DFT results

clean Ru(0001), surface Ru atom (bonded to 9 Ru, and to 2 N of the adsorbate; level with the adsorbate-free surface's top heavy atom) beside intact adsorbed N2O, at a coverage of 0.99/nm² | r2SCAN on r2SCAN+rVV10 geometries (remark: at best metastable, as a reacted form is lower) | net Bader charge of the ruthenium atom in the ground state: 0.24 e | QTAIM charge of Ru in the presence of the core hole, including the hole's charge: -0.08 e